Relaxed structures from a DFT study of these cases:
- an O vacancy with added F near the interface of amorphous La2O3 on amorphous HfO2
- an O vacancy near the interface of amorphous La2O3 on amorphous HfO2

They can include metastable forms and reference structures, such as a clean host or a free molecule. Learned potentials proposed many of the starting structures, and made any amorphous part.

A periodic cell (FHf40La36O133, net moment 1 μB), relaxed in r2SCAN:
210
Lattice="11 0 0 0 11 0 0 0 24.8596" pbc="T T T"
La 1.98 9.138 0.099
O 4.438 6.165 0.284
Hf 9.664 7.089 0.349
O 8.292 2.166 0.366
La 1.242 4.674 0.362
O 0.59 7.326 0.858
O 0.714 10.796 0.877
La 7.633 10.553 0.954
La 4.346 1.947 1.105
O 0.305 3.005 1.496
La 7.557 4.343 1.5
O 8.884 8.501 1.454
O 5.911 8.583 1.577
O 9.486 5.614 1.734
O 2.895 8.508 2.053
O 5.985 0.612 2.25
O 3.609 3.828 2.323
La 4.002 6.027 2.846
La 0.696 0.783 2.968
O 6.328 5.71 3.028
O 3.209 0.832 3.111
La 4.532 9.789 3.215
La 0.729 7.963 3.299
O 9.411 0.14 3.353
La 7.657 7.698 3.416
O 8.11 3.456 3.56
La 10.547 4.271 3.696
O 1.518 5.878 3.773
La 7.492 1.214 4.05
O 0.904 2.567 4.534
La 3.393 2.783 4.51
O 9.696 7.842 4.462
O 6.585 9.447 4.479
O 1.052 10.007 4.459
O 3.855 8.182 4.95
O 4.218 4.931 5.035
O 5.699 2.26 5.275
La 6.543 4.506 5.34
La 9.826 10.054 5.685
O 7.274 6.694 5.76
O 9.945 4.369 5.872
O 8.449 0.911 6.217
La 2.622 10.505 6.209
La 2.53 6.427 6.282
O 0.602 7.675 6.528
La 5.646 8.26 6.519
La 9.538 6.561 6.631
O 2.751 1.94 6.71
La 0.402 2.616 6.91
O 5.06 10.516 7.09
O 0.527 10.875 7.159
La 6.582 1.292 7.486
O 1.599 4.551 7.636
O 9.047 8.826 7.649
O 6.369 3.684 7.817
O 4.224 5.915 7.833
O 3.018 8.764 7.794
La 3.852 3.554 8.157
La 0.616 8.878 8.532
O 9.539 6.007 8.931
O 5.84 8.127 9.035
O 0.441 2.308 9.308
La 4.382 10.012 9.322
O 4.415 1.444 9.488
O 7.153 0.006 9.599
La 7.775 4.646 9.629
La 8.005 8.805 9.695
La 0.527 4.982 9.92
La 3.953 6.682 9.919
O 1.681 7.166 10.021
O 2.082 10.348 10.012
La 9.642 0.986 10.205
O 2.96 4.144 10.333
O 10.189 9.626 10.406
La 2.132 1.479 10.626
O 9.523 3.684 10.744
La 6.088 1.611 11.216
O 6.035 3.955 11.389
O 7.709 6.189 11.607
O 3.95 8.647 11.554
La 1.319 8.901 11.757
O 0.149 1.226 12.231
O 8.364 1.326 12.154
O 4.549 5.963 12.327
O 3.829 1.617 12.367
O 1.048 4.655 12.441
O 10.825 7.082 12.354
O 7.671 9.662 12.389
La 3.289 3.96 12.691
La 9.949 3.209 12.908
Hf 6.454 5.298 12.859
La 8.729 7.782 13.067
Hf 4.28 7.781 13.301
O 2.085 10.659 13.315
F 7.47 3.441 13.526
O 6.08 0.907 13.645
O 2.288 7.504 13.56
Hf 8.096 0.091 13.663
O 6.28 7.306 13.704
Hf 0.801 6.191 13.813
Hf 3.888 0.403 14.022
O 9.92 9.892 14.131
Hf 0.468 0.517 14.185
O 4.481 9.485 14.434
O 5.347 4.357 14.48
O 9.618 1.484 14.595
O 1.301 2.293 14.63
O 10.657 4.606 14.739
O 7.933 5.859 14.751
O 2.459 5.035 14.865
O 10.355 7.267 15.027
O 4.208 2.032 15.1
Hf 6.285 2.478 15.062
O 4.499 7.071 15.474
O 7.689 9.009 15.46
O 7.518 0.819 15.722
Hf 6.618 7.163 15.755
O 2.746 10.898 15.929
Hf 1.177 3.731 15.984
O 8.093 3.381 16.095
Hf 4.154 4.937 16.092
Hf 9.401 5.444 16.132
Hf 9.752 8.933 16.074
O 0.021 10.99 16.23
Hf 3.99 9.114 16.415
O 5.152 0.047 16.502
Hf 9.328 1.45 16.719
O 5.51 2.991 16.915
O 2.962 3.455 16.881
O 0.415 5.678 16.895
O 8.669 7.185 17.014
Hf 6.864 10.278 17.06
Hf 3.787 1.537 17.202
O 10.729 2.914 17.161
O 5.972 5.579 17.19
O 2.264 8.378 17.17
O 5.788 8.466 17.229
O 8.862 10.443 17.452
O 3.369 6.045 17.62
Hf 1.482 10.329 17.579
O 10.88 8.9 17.757
Hf 7.152 3.708 17.912
O 1.881 1.375 18.058
O 8.823 4.895 18.063
O 7.929 1.847 18.227
Hf 1.446 6.618 18.299
O 3.524 10.299 18.281
O 1.449 4.514 18.996
Hf 4.856 6.257 18.96
O 6.288 10.327 19.004
O 10.146 1.045 19.088
O 4.643 1.686 19.156
Hf 0.602 2.637 19.17
Hf 8.921 6.516 19.218
O 8.501 8.498 19.216
Hf 9.878 10.003 19.341
O 6.871 6.503 19.625
O 0.957 10.297 19.582
O 10.888 6.948 19.661
O 4.493 4.554 19.82
O 7.079 3.444 19.905
Hf 4.503 10.786 19.963
O 2.749 6.641 20.074
O 4.809 7.948 20.077
Hf 6.712 8.619 20.155
O 9.974 3.285 20.32
Hf 8.469 1.852 20.368
O 1.749 2.605 20.834
Hf 5.29 2.842 20.801
Hf 2.459 4.68 20.818
O 8.522 10.749 20.796
O 3.183 9.646 21.169
O 9.087 5.853 21.284
O 10.366 9.097 21.256
O 5.774 9.947 21.42
O 0.671 5.198 21.501
Hf 1.25 9.928 21.492
O 6.737 1.67 21.639
O 4.155 1.053 21.664
O 7.596 7.932 21.798
Hf 3.648 7.641 21.851
O 3.752 3.501 22.013
Hf 10.846 7.011 21.957
Hf 10.14 4.029 22.287
O 6.133 4.234 22.313
O 9.117 2.181 22.421
O 1.566 8.104 22.44
Hf 7.376 5.931 22.502
O 3.016 5.841 22.576
Hf 8.585 9.556 22.557
O 1.101 0.438 22.68
O 5.406 6.686 22.678
Hf 2.501 2.011 22.808
Hf 5.019 10.704 23.139
O 0.673 3.118 23.364
O 8.414 4.384 23.417
O 9.726 8.075 23.386
Hf 7.277 2.555 23.506
Hf 4.526 4.767 23.619
O 10.629 5.728 23.66
O 4.134 8.811 23.654
O 6.728 9.426 23.842
O 9.089 10.728 23.986
O 3.374 0.571 24.124
O 6.074 0.979 24.205
O 3.091 3.382 24.354
O 7.441 6.615 24.448
La 10.497 1.425 24.568
Hf 5.711 7.744 24.657
O 5.86 3.618 24.773

A periodic cell (FHf40La36O133, charge +1), relaxed in r2SCAN:
210
Lattice="11 0 0 0 11 0 0 0 24.8596" pbc="T T T"
La 1.953 9.248 0.031
O 4.431 6.215 0.281
Hf 9.608 7.154 0.27
O 8.255 2.235 0.359
La 1.123 4.801 0.484
O 0.527 7.474 0.749
O 0.756 10.908 0.926
La 4.423 2.035 1.049
La 7.614 10.617 0.959
La 7.526 4.421 1.399
O 8.888 8.547 1.459
O 5.918 8.644 1.54
O 0.244 3.001 1.584
O 9.504 5.629 1.625
O 2.831 8.593 2.018
O 5.918 0.655 2.301
O 3.993 3.713 2.515
La 3.921 6.084 2.806
La 0.639 0.788 3.033
O 1.429 5.663 2.956
O 6.308 5.82 2.98
La 0.657 7.9 3.151
La 4.504 9.794 3.188
O 9.281 0.26 3.277
La 7.677 7.748 3.362
O 8.006 3.536 3.509
La 10.475 4.225 3.646
O 3.096 0.68 3.651
La 7.419 1.297 4.083
O 9.719 7.667 4.43
O 0.811 9.907 4.446
O 6.699 9.549 4.493
O 0.859 2.592 4.618
La 3.333 2.846 4.619
O 3.946 8.095 4.81
O 4.043 5.098 5.024
La 6.421 4.674 5.073
O 5.683 2.502 5.612
La 9.698 10.018 5.646
O 7.253 6.707 5.73
O 9.932 4.293 5.904
La 2.482 10.625 6.069
O 8.439 0.913 6.183
La 5.693 8.408 6.375
La 2.721 6.484 6.611
O 0.607 7.354 6.624
La 9.5 6.453 6.66
O 2.618 1.927 6.815
La 0.315 2.677 7.006
O 4.932 10.572 6.985
O 0.369 10.86 7.152
La 6.585 1.15 7.505
O 9.027 8.73 7.63
O 2.857 8.806 7.557
O 1.693 4.493 7.774
O 4.503 5.644 7.993
La 3.894 3.377 8.274
La 0.522 8.816 8.458
O 5.718 8.297 8.809
O 6.55 3.011 8.934
O 9.631 5.842 9.02
La 4.08 9.955 9.199
O 4.235 1.254 9.515
O 7.377 0.045 9.554
O 10.928 2.533 9.7
La 7.833 8.652 9.67
La 7.85 4.714 9.915
O 1.988 7.166 9.893
La 0.82 5.153 9.978
O 1.831 10.394 9.96
La 4.523 6.593 10.084
La 9.67 0.515 10.32
O 2.952 3.867 10.393
O 10.152 9.223 10.474
La 2.003 1.517 10.741
O 6.904 6.604 10.87
La 6.023 1.632 11.081
O 5.978 3.878 11.606
O 4.057 8.605 11.556
La 1.484 8.777 11.714
O 8.369 1.414 12.037
O 8.579 5.021 12.187
O 0.091 1.025 12.25
O 3.816 1.531 12.322
O 0.001 6.999 12.27
O 7.854 9.691 12.279
O 4.577 5.901 12.44
O 1.105 4.57 12.451
La 3.437 3.882 12.789
La 9.992 3.179 12.905
Hf 6.654 5.223 12.95
La 8.896 7.733 12.871
Hf 4.377 7.712 13.331
O 2.113 10.597 13.284
Hf 8.127 0.134 13.587
O 6.097 0.822 13.599
O 2.367 7.45 13.583
F 7.505 3.223 13.672
O 6.442 7.263 13.651
Hf 0.873 6.124 13.828
Hf 3.911 0.346 13.993
O 9.919 9.846 14.132
Hf 0.497 0.43 14.201
O 4.527 9.445 14.445
O 9.65 1.474 14.539
O 5.443 4.34 14.501
O 1.318 2.24 14.584
O 10.682 4.529 14.722
O 2.503 4.984 14.869
O 7.918 5.75 14.859
O 10.349 7.224 14.915
O 4.198 2.031 15.023
Hf 6.273 2.373 15.074
O 4.595 7.026 15.446
O 7.699 8.981 15.475
O 7.566 0.782 15.675
Hf 6.697 7.148 15.747
O 2.759 10.877 15.89
Hf 1.218 3.665 15.958
Hf 9.745 8.869 16.039
Hf 4.22 4.9 16.109
Hf 9.428 5.34 16.147
O 0.032 -0.001 16.226
O 8.159 3.321 16.153
Hf 4.02 9.101 16.411
O 5.189 0.084 16.454
Hf 9.329 1.453 16.718
O 0.46 5.669 16.831
O 5.503 2.978 16.901
O 2.992 3.434 16.881
O 8.729 7.138 16.996
O 10.734 2.935 17.144
O 2.29 8.368 17.149
Hf 6.882 10.274 17.054
Hf 3.789 1.522 17.19
O 5.993 5.553 17.239
O 5.807 8.461 17.234
O 8.879 10.426 17.419
Hf 1.488 10.316 17.549
O 3.393 6.038 17.595
O 10.894 8.883 17.721
Hf 7.149 3.686 17.909
O 1.873 1.378 18.02
O 8.822 4.874 18.09
O 7.889 1.796 18.223
O 3.542 10.325 18.235
Hf 1.455 6.611 18.263
O 10.129 1.061 19.041
O 1.444 4.516 18.981
Hf 4.859 6.252 18.961
O 6.281 10.342 18.99
O 4.624 1.699 19.143
Hf 0.6 2.639 19.158
Hf 8.919 6.525 19.2
O 8.481 8.507 19.178
Hf 9.872 10.01 19.295
O 0.944 10.326 19.541
O 10.885 6.945 19.629
O 6.869 6.503 19.677
O 4.466 4.554 19.829
O 7.06 3.427 19.899
Hf 4.495 10.801 19.945
O 2.743 6.652 20.044
O 4.799 7.968 20.043
Hf 6.703 8.634 20.139
Hf 8.454 1.856 20.349
O 9.971 3.276 20.318
O 1.733 2.614 20.835
Hf 5.255 2.848 20.803
Hf 2.443 4.695 20.806
O 8.518 10.769 20.769
O 3.155 9.666 21.112
O 10.359 9.119 21.21
O 9.082 5.877 21.267
O 5.75 9.959 21.405
O 0.656 5.212 21.49
Hf 1.229 9.964 21.458
O 4.132 1.072 21.649
O 6.709 1.669 21.643
Hf 3.632 7.685 21.808
O 7.593 7.977 21.791
Hf 10.84 7.036 21.922
O 3.718 3.514 22.041
Hf 10.128 4.051 22.279
O 6.098 4.265 22.286
O 9.089 2.206 22.421
Hf 7.346 5.963 22.444
O 1.554 8.143 22.405
O 3.006 5.884 22.535
Hf 8.571 9.609 22.541
O 1.099 0.435 22.707
O 5.386 6.737 22.66
Hf 2.449 2.061 22.84
Hf 5.019 10.761 23.116
O 9.717 8.125 23.332
O 0.637 3.132 23.374
O 8.382 4.425 23.394
Hf 7.263 2.597 23.464
Hf 4.471 4.822 23.603
O 10.603 5.772 23.64
O 4.122 8.875 23.626
O 6.727 9.481 23.822
O 9.098 10.744 24.007
O 3.378 0.638 24.124
O 6.074 1.019 24.219
O 3.042 3.486 24.418
O 7.428 6.664 24.411
La 10.466 1.477 24.604
Hf 5.696 7.802 24.616
O 5.83 3.657 24.733

A periodic cell (FHf40La36O133, charge +1), relaxed in r2SCAN:
210
Lattice="11 0 0 0 11 0 0 0 24.8596" pbc="T T T"
La 1.997 9.205 0.085
O 8.288 2.193 0.345
La 1.211 4.733 0.31
O 4.434 6.196 0.281
Hf 9.697 7.159 0.334
O 0.613 7.4 0.841
La 7.623 10.606 0.918
O 0.734 10.859 0.881
La 4.388 1.975 1.104
La 7.621 4.396 1.379
O 8.89 8.564 1.434
O 0.319 3.046 1.5
O 5.921 8.626 1.57
O 9.546 5.659 1.696
O 2.914 8.582 2.057
O 6.037 0.655 2.306
O 3.794 3.804 2.382
La 4.012 6.052 2.8
La 0.763 0.807 2.973
O 6.398 5.773 2.978
O 3.262 0.862 3.172
La 4.573 9.818 3.23
La 0.811 7.964 3.314
O 9.459 0.192 3.383
La 7.722 7.772 3.381
O 8.126 3.487 3.466
La 10.607 4.288 3.65
O 1.576 5.843 3.654
La 7.581 1.261 4.059
O 9.75 7.836 4.443
O 0.981 2.611 4.524
La 3.451 2.809 4.545
O 6.651 9.476 4.533
O 1.09 10.024 4.471
O 4.276 5.027 4.971
O 3.89 8.212 4.963
La 6.612 4.6 5.055
O 5.808 2.387 5.459
La 9.879 10.048 5.683
O 9.95 4.329 5.845
O 7.341 6.667 5.755
O 8.588 0.954 6.237
La 2.649 10.416 6.23
La 2.662 6.368 6.357
O 0.706 7.599 6.478
La 5.709 8.231 6.51
La 9.609 6.526 6.598
O 2.78 1.845 6.684
La 0.433 2.562 6.878
O 5.058 10.418 7.116
O 0.577 10.776 7.188
La 6.627 1.122 7.439
O 1.657 4.484 7.619
O 9.093 8.79 7.617
O 3.111 8.521 7.83
O 4.405 5.626 7.919
La 3.86 3.356 8.252
La 0.645 8.757 8.528
O 6.479 3.024 8.799
O 9.592 6.056 8.933
O 5.928 8.034 9.06
O 0.482 2.279 9.297
La 4.35 9.864 9.372
O 7.4 0.084 9.527
O 4.285 1.23 9.552
La 7.745 4.801 9.722
La 8.074 8.777 9.669
La 0.547 4.888 9.887
La 3.974 6.557 9.942
O 1.702 7.043 10.021
O 2.072 10.225 9.973
La 9.662 0.924 10.198
O 2.961 4.043 10.351
O 10.225 9.601 10.386
O 9.392 3.573 10.626
La 2.105 1.349 10.704
La 6.059 1.759 11.07
O 5.997 4.024 11.468
O 3.918 8.586 11.547
O 7.755 6.152 11.695
La 1.314 8.836 11.758
O 8.31 1.36 12.1
O 0.078 1.212 12.217
O 3.844 1.643 12.345
O 7.683 9.674 12.34
O 0.995 4.642 12.422
O 4.507 5.95 12.376
O 10.795 7.084 12.363
La 3.256 3.932 12.733
La 9.897 3.211 12.874
Hf 6.431 5.319 12.951
La 8.71 7.806 13.1
O 2.071 10.715 13.223
Hf 4.241 7.765 13.322
Hf 8.053 0.127 13.605
O 6.056 0.921 13.616
F 7.457 3.446 13.552
O 2.244 7.508 13.588
O 6.252 7.328 13.715
Hf 0.76 6.178 13.819
Hf 3.884 0.415 13.994
O 9.896 9.903 14.13
Hf 0.444 0.516 14.178
O 4.444 9.491 14.416
O 5.323 4.36 14.508
O 9.596 1.504 14.554
O 1.274 2.303 14.592
O 10.609 4.596 14.725
O 7.885 5.861 14.772
O 2.424 5.036 14.863
O 10.319 7.267 15.03
O 4.168 2.046 15.077
Hf 6.253 2.468 15.057
O 4.469 7.079 15.481
O 7.66 9.01 15.466
O 7.5 0.826 15.694
Hf 6.59 7.178 15.779
O 2.701 10.897 15.889
Hf 1.143 3.724 15.969
O 8.069 3.381 16.096
Hf 4.12 4.941 16.108
Hf 9.373 5.443 16.136
Hf 9.72 8.95 16.072
O 10.988 0.016 16.218
Hf 3.956 9.129 16.401
O 5.125 0.068 16.463
Hf 9.295 1.467 16.699
O 5.475 2.991 16.91
O 2.925 3.46 16.876
O 0.393 5.679 16.88
O 8.64 7.188 17.019
Hf 6.836 10.299 17.046
Hf 3.759 1.544 17.191
O 10.697 2.927 17.153
O 5.939 5.586 17.2
O 2.242 8.391 17.174
O 5.753 8.489 17.229
O 8.834 10.46 17.44
O 3.341 6.053 17.625
Hf 1.454 10.346 17.564
O 10.854 8.921 17.745
Hf 7.12 3.712 17.904
O 1.849 1.39 18.037
O 8.791 4.901 18.063
O 7.898 1.849 18.214
Hf 1.419 6.621 18.293
O 3.502 10.337 18.251
O 1.426 4.53 18.996
Hf 4.83 6.274 18.965
O 6.259 10.349 18.989
O 10.12 1.065 19.087
O 4.611 1.705 19.148
Hf 0.584 2.651 19.165
Hf 8.89 6.532 19.207
O 8.477 8.517 19.207
Hf 9.857 10.022 19.328
O 6.846 6.522 19.627
O 0.937 10.321 19.568
O 10.861 6.964 19.651
O 4.467 4.568 19.822
O 7.054 3.448 19.895
Hf 4.476 10.804 19.949
O 2.728 6.657 20.074
O 4.787 7.969 20.073
Hf 6.691 8.642 20.146
Hf 8.45 1.867 20.349
O 9.955 3.306 20.307
O 1.734 2.623 20.83
Hf 5.264 2.856 20.792
Hf 2.439 4.696 20.817
O 8.494 10.766 20.782
O 10.349 9.123 21.238
O 3.16 9.666 21.152
O 9.069 5.867 21.281
O 5.75 9.969 21.406
O 0.653 5.221 21.496
Hf 1.23 9.957 21.48
O 6.71 1.678 21.634
O 4.132 1.074 21.657
Hf 3.625 7.665 21.843
O 7.579 7.956 21.791
Hf 10.832 7.039 21.932
O 3.737 3.522 22.02
Hf 10.117 4.054 22.268
O 6.127 4.254 22.298
O 9.095 2.208 22.403
O 1.549 8.133 22.43
Hf 7.363 5.959 22.497
Hf 8.573 9.584 22.54
O 2.997 5.863 22.579
O 1.097 0.458 22.687
O 5.392 6.707 22.678
Hf 2.492 2.033 22.816
Hf 5.014 10.734 23.124
O 0.657 3.149 23.352
O 8.402 4.407 23.429
O 9.717 8.103 23.363
Hf 7.264 2.575 23.473
Hf 4.516 4.792 23.609
O 4.132 8.843 23.641
O 10.616 5.765 23.652
O 6.723 9.458 23.828
O 9.097 10.755 23.966
O 3.376 0.596 24.124
O 6.072 1.001 24.211
O 3.082 3.415 24.372
O 7.436 6.645 24.447
La 10.495 1.458 24.568
Hf 5.709 7.778 24.647
O 5.86 3.646 24.753

A periodic cell (FHf40La36O133, charge +1), relaxed in HSE06:
210
Lattice="11 0 0 0 11 0 0 0 24.8596" pbc="T T T"
La 1.973 9.262 0.065
O 4.435 6.205 0.295
Hf 9.632 7.176 0.297
O 8.268 2.224 0.355
La 1.118 4.792 0.435
O 0.527 7.535 0.801
La 7.593 10.593 0.896
O 0.728 10.902 0.882
La 4.462 1.964 1.109
La 7.574 4.411 1.389
O 8.827 8.563 1.431
O 0.279 2.99 1.533
O 5.903 8.654 1.542
O 9.545 5.625 1.609
O 2.874 8.614 2.033
O 6.065 0.621 2.326
O 4.256 3.715 2.52
La 4.011 5.982 2.746
O 1.533 5.644 2.909
La 0.812 0.77 2.985
O 6.408 5.839 2.968
O 3.291 0.834 3.201
La 0.82 7.889 3.206
La 4.578 9.786 3.199
La 7.746 7.769 3.382
O 9.504 0.245 3.457
O 8.105 3.52 3.483
La 10.594 4.19 3.595
La 7.596 1.284 4.066
O 9.807 7.779 4.405
O 1.093 9.932 4.418
O 1.063 2.596 4.503
O 6.664 9.437 4.527
La 3.514 2.759 4.574
La 6.524 4.64 4.998
O 4.152 5.079 4.984
O 3.918 8.253 4.982
O 5.848 2.43 5.509
La 9.903 10.021 5.636
O 7.348 6.636 5.747
O 10.125 4.316 5.824
O 8.527 0.86 6.213
La 2.67 10.373 6.171
La 2.76 6.389 6.534
O 0.739 7.451 6.524
La 5.768 8.288 6.468
La 9.629 6.469 6.589
O 2.837 1.827 6.695
La 0.537 2.581 6.868
O 5.087 10.43 7.118
O 0.614 10.715 7.116
La 6.641 1.136 7.454
O 9.16 8.74 7.608
O 1.752 4.438 7.673
O 3.095 8.558 7.785
O 4.444 5.586 8.02
La 3.881 3.325 8.315
La 0.64 8.767 8.5
O 6.514 2.993 8.873
O 9.62 5.91 8.887
O 5.933 8.076 9.053
O 0.51 2.242 9.293
La 4.336 9.849 9.34
O 7.456 0.093 9.512
O 4.295 1.2 9.592
La 8.08 8.842 9.635
La 7.793 4.764 9.769
La 0.578 4.847 9.888
La 4.013 6.536 10.024
O 1.746 7.02 9.999
O 2.081 10.201 9.976
La 9.681 0.945 10.227
O 10.243 9.61 10.343
O 2.968 4.003 10.397
La 2.113 1.31 10.726
O 9.446 3.553 10.666
La 6.058 1.759 11.086
O 6.001 4.011 11.502
O 3.932 8.557 11.548
O 7.769 6.126 11.725
La 1.338 8.804 11.733
O 8.304 1.362 12.106
O 0.078 1.212 12.225
O 7.711 9.666 12.337
O 3.828 1.648 12.364
O 0.994 4.653 12.431
O 4.507 5.937 12.4
O 10.793 7.113 12.377
La 3.248 3.921 12.755
La 9.914 3.197 12.902
Hf 6.434 5.307 12.975
La 8.704 7.8 13.111
O 2.061 10.706 13.217
Hf 4.242 7.759 13.34
Hf 8.05 0.124 13.605
O 6.049 0.916 13.617
F 7.467 3.447 13.578
O 2.245 7.499 13.575
O 6.252 7.324 13.726
Hf 0.755 6.181 13.817
Hf 3.872 0.412 14.003
O 9.884 9.899 14.144
Hf 0.436 0.503 14.183
O 4.422 9.486 14.424
O 5.314 4.35 14.521
O 9.586 1.487 14.554
O 1.245 2.303 14.592
O 10.601 4.606 14.729
O 7.873 5.865 14.797
O 2.413 5.033 14.868
O 10.303 7.267 15.041
O 4.162 2.039 15.085
Hf 6.245 2.46 15.066
O 4.465 7.074 15.484
O 7.651 9.012 15.474
O 7.488 0.818 15.695
Hf 6.58 7.184 15.791
O 2.683 10.899 15.888
Hf 1.131 3.724 15.971
O 8.056 3.352 16.106
Hf 4.111 4.945 16.113
Hf 9.383 5.479 16.142
Hf 9.707 8.965 16.082
O 10.976 0.017 16.22
Hf 3.936 9.143 16.413
O 5.108 0.065 16.46
Hf 9.278 1.478 16.702
O 5.466 2.99 16.915
O 2.916 3.462 16.87
O 0.392 5.674 16.885
O 8.635 7.209 17.029
Hf 6.821 10.303 17.046
Hf 3.749 1.549 17.198
O 10.691 2.926 17.161
O 5.92 5.586 17.216
O 2.229 8.403 17.195
O 5.738 8.499 17.221
O 8.817 10.469 17.441
O 3.336 6.055 17.633
Hf 1.438 10.36 17.574
O 10.837 8.951 17.755
Hf 7.114 3.71 17.902
O 1.838 1.403 18.043
O 8.768 4.922 18.053
O 7.893 1.855 18.225
O 3.487 10.362 18.244
Hf 1.417 6.608 18.311
O 1.416 4.535 19.011
Hf 4.812 6.264 18.983
O 6.233 10.348 18.985
O 10.103 1.079 19.102
O 4.595 1.715 19.155
Hf 0.567 2.658 19.18
Hf 8.875 6.546 19.212
O 8.46 8.527 19.221
Hf 9.838 10.036 19.332
O 6.828 6.532 19.636
O 10.846 6.972 19.647
O 0.914 10.348 19.573
O 7.024 3.447 19.892
O 4.432 4.569 19.852
Hf 4.456 10.821 19.951
O 2.713 6.659 20.075
O 4.769 7.963 20.079
Hf 6.666 8.651 20.145
O 9.94 3.316 20.321
Hf 8.434 1.883 20.36
Hf 5.242 2.866 20.813
Hf 2.422 4.7 20.838
O 8.476 10.785 20.782
O 1.709 2.643 20.855
O 3.136 9.674 21.131
O 10.338 9.148 21.239
O 9.055 5.893 21.28
O 5.722 9.981 21.399
O 0.633 5.236 21.503
Hf 1.216 9.981 21.481
O 6.695 1.696 21.649
O 4.115 1.085 21.659
Hf 3.606 7.684 21.841
O 7.552 7.978 21.789
Hf 10.816 7.052 21.933
O 3.709 3.52 22.063
Hf 10.116 4.066 22.285
O 6.093 4.275 22.294
O 9.081 2.226 22.411
O 1.532 8.159 22.426
Hf 7.336 5.972 22.48
Hf 8.554 9.605 22.533
O 2.994 5.879 22.565
O 1.1 0.46 22.715
O 5.371 6.731 22.689
Hf 2.454 2.066 22.867
Hf 4.999 10.764 23.117
O 9.679 8.11 23.336
O 0.633 3.15 23.384
O 8.38 4.429 23.407
Hf 7.258 2.6 23.477
Hf 4.478 4.8 23.628
O 4.111 8.872 23.633
O 10.603 5.79 23.655
O 6.703 9.48 23.816
O 9.083 10.762 23.969
O 3.379 0.632 24.134
O 6.067 1.01 24.223
O 7.413 6.66 24.431
O 3.055 3.472 24.454
La 10.467 1.475 24.591
Hf 5.689 7.796 24.625
O 5.859 3.657 24.736
